Calculated properties

bare W(110) slab, reaction MoO2(acac)2 → C10H13MoO6* + H* (by C-H scission; MoO2(acac)2 = bis(acetylacetonato)dioxomolybdenum) at a full inhibitor layer of bis(dimethylamino)dimethylsilane (bound by SiMe2(NMe2)2 → SiC4H12N* + C2H6N*; 1.3 per nm²), less one molecule per cell,, 1.48 nm² cell by r2SCAN+rVV10 => Bader charge of the reacting W atom at the transition state 0.31 e, Bader charge of the reacting C atom at the transition state -0.16 e, Bader charge of the reacting H atom at the transition state -0.14 e
pristine (100) surface of TiN, reaction [C4H9S]* + Mo(CO)6 → [C4H9S]Mo(CO)5* + CO at a full inhibitor layer of butanethiol (bound by BuSH → C4H9S* + ½ H2; 5.6 per nm²), 1.78 nm² cell, gas at 10 Pa by transition-state theory on optB88-vdW//r2SCAN+rVV10 (remark: not checked against measurements; from a constrained structure, not a true saddle; its electronic state is in doubt; the final products' energy is unknown; the reference layer relaxed to a lower form; with estimated vibrations) => log10 of the net rate per site in s⁻¹, ignoring competing reactions (150 °C) -59.1, log10 of the net rate per site in s⁻¹, ignoring competing reactions (250 °C) -48.2, log10 of the net rate per site in s⁻¹, ignoring competing reactions (350 °C) -40.7
bare Cu(111) slab, reaction Hf(MeCp)2Me2 → Hf(MeCp)Me2* + MeCp* (Hf(MeCp)2Me2 = dimethylbis(methylcyclopentadienyl)hafnium), 1.48 nm² cell by r2SCAN+rVV10 (remark: the saddle may be that of another motion) => Bader charge of the reacting Cu atom at the transition state 0.09 e, Bader charge of the reacting Hf atom at the transition state 2.18 e
bare cubic-phase TaN(100) with a distortion, reaction SiMe3(NMe2) → C5H14NSi* + H* (by C-H scission, on the surface's metal atoms; SiMe3(NMe2) = (dimethylamino)trimethylsilane), 1.54 nm² cell by r2SCAN+rVV10 (remark: not checked against measurements; a structure isn't fully relaxed; the ideal slab's distortion is peculiar to this cell) => reaction energy (from the separated reactants to the adsorbed products) -2.70 eV